DFT (PBEsol) run on Ca2InO6Sb (C2/m) finished: hole conductivity effective mass (directional harmonic mean) = 1.679 m_e, VRH shear modulus G = 63.23 GPa, aggregate Young's modulus Y (VRH) = 166.3 GPa, Voigt-Reuss-Hill Poisson ratio ν_VRH = 0.315, longitudinal wave velocity of the polycrystalline aggregate = 6.572 km s⁻¹
WC run on Hf2N2Se (Immm) finished: hole conductivity effective mass (directional harmonic mean) = 0.357 m_e
mTASK run on In5P3Sb2 (I-4m2) finished: hole conductivity effective mass (directional harmonic mean) = 0.127 m_e
DFT (PBEsol) run on Cd3MgSeTe3 (P3m1) finished: hole conductivity effective mass (directional harmonic mean) = 0.223 m_e, VRH shear modulus G = 12.98 GPa, aggregate Young's modulus Y (VRH) = 35.27 GPa, stiffness matrix element C11 = 60.16 GPa, stiffness matrix element C12 = 34.67 GPa
GLLB-SC run on Cd3HgS3Se (R3m) finished: hole conductivity effective mass (directional harmonic mean) = 0.270 m_e
TPSS run on CaO6SiTe (P312) (remark: doubtful) finished: hole conductivity effective mass (directional harmonic mean) = 4.224 m_e
PBEsol+D3(BJ) run on AsP2SbSi2Zn2 (P1) finished: hole conductivity effective mass (directional harmonic mean) = 0.180 m_e
DFT-LDA run on LaYTl2Te2S2 (P2/m) finished: hole conductivity effective mass (directional harmonic mean) = 0.250 m_e
r2SCAN meta-GGA run on Hg2SnTe4Tl2 (C2/m) finished: hole conductivity effective mass (directional harmonic mean) = 0.334 m_e
DFT (PBEsol) run on Ag2Cs4NbSe8Ta (F222) finished: hole conductivity effective mass (directional harmonic mean) = 1.337 m_e, VRH shear modulus G = 7.40 GPa, aggregate Young's modulus Y (VRH) = 19.17 GPa, frequency of the highest optical mode at Γ in the computed cell = 314.0 cm⁻¹, Cs2AgNbSe4–Cs2AgTaSe4 mixing energy (Fddd endmembers as reference) = 0.025 meV per atom, Voigt-Reuss-Hill Poisson ratio ν_VRH = 0.296
EV93 run on Sc2Se2Te (R3m) finished: hole conductivity effective mass (directional harmonic mean) = 0.490 m_e
DFT (PBEsol) run on Na2RbPS4 (I-42m) finished: hole conductivity effective mass (directional harmonic mean) = 1.919 m_e, VRH shear modulus G = 9.69 GPa, aggregate Young's modulus Y (VRH) = 25.64 GPa, stiffness matrix element C11 = 51.22 GPa, stiffness matrix element C12 = 17.24 GPa
DFT (PBEsol) run on YAgS2 (P3m1) finished: hole conductivity effective mass (directional harmonic mean) = 0.557 m_e, VRH shear modulus G = 19.26 GPa, aggregate Young's modulus Y (VRH) = 53.08 GPa, stiffness matrix element C11 = 116.7 GPa, stiffness matrix element C12 = 52.94 GPa, stiffness matrix element C13 = 52.09 GPa
DFT (PBEsol) run on Ba2Cl6Sr (P-62m) finished: hole conductivity effective mass (directional harmonic mean) = 1.136 m_e, VRH shear modulus G = 17.86 GPa, aggregate Young's modulus Y (VRH) = 46.67 GPa, stiffness matrix element C11 = 65.38 GPa, stiffness matrix element C12 = 33.32 GPa
HSE06 hybrid DFT run on Cu3In2ScO6 (C2/m) (remark: doubtful) finished: hole conductivity effective mass (directional harmonic mean) = 2.334 m_e
DFT-LDA run on Na2TaBiO6 (R3) finished: hole conductivity effective mass (directional harmonic mean) = 3.650 m_e
DFT (PBEsol) run on Al3AsGaP2Sb (Cm) finished: hole conductivity effective mass (directional harmonic mean) = 0.226 m_e, VRH shear modulus G = 39.62 GPa, aggregate Young's modulus Y (VRH) = 100.5 GPa, frequency of the highest optical mode at Γ in the computed cell = 401.3 cm⁻¹, GaAl3P3Sb–GaAl3As3Sb mixing energy (R3m endmembers as reference) = 2.596 meV per atom, Voigt-Reuss-Hill Poisson ratio ν_VRH = 0.268
r2SCAN meta-GGA run on Al4AsSb3 (Amm2) finished: hole conductivity effective mass (directional harmonic mean) = 0.216 m_e
r2SCAN meta-GGA run on Ba2Cu2HfSSe4 (Cm) finished: hole conductivity effective mass (directional harmonic mean) = 0.497 m_e, frequency of the highest optical mode at Γ in the computed cell = 290.4 cm⁻¹, Ba2Cu2HfS5–Ba2Cu2HfSe5 mixing energy (C2/m endmembers as reference) = 7.567 meV per atom
HSE06 hybrid DFT run on Cs2F4Zn (I4/mmm) (remark: doubtful) finished: hole conductivity effective mass (directional harmonic mean) = 4.729 m_e
rSCAN run on Mg3BN3 (P4/mmm), started as P4/mmm (remark: doubtful) finished: hole conductivity effective mass (directional harmonic mean) = 1.036 m_e
vdW-DF2 run on InLaS2 (R3m) finished: hole conductivity effective mass (directional harmonic mean) = 0.516 m_e
HSE06 hybrid DFT run on NaYOsH6 (F-43m) (remark: doubtful) finished: hole conductivity effective mass (directional harmonic mean) = 7.580 m_e
r2SCAN meta-GGA run on CdLi4N2 (R-3m) finished: hole conductivity effective mass (directional harmonic mean) = 1.209 m_e